## CHCCH(O)CHCCH/Rh(100)
rev-vdW-DF2 results
nearest surface Rh distance from adsorbate C: 2.01 angstrom
nearest surface Rh distance from adsorbate O: 2.09 angstrom
longest intra-adsorbate C-C bond length: 1.53 angstrom
C–O bond length in the adsorbate: 1.47 angstrom